Compound & Method & Remark & E$_m$ of the substitutional Sb–Ir vacancy pair [eV] \\
\hline
bulk diffusion of Sb in fcc Ir & RPBE & the same calculation in r2SCAN missed its lab check & 2.53 \\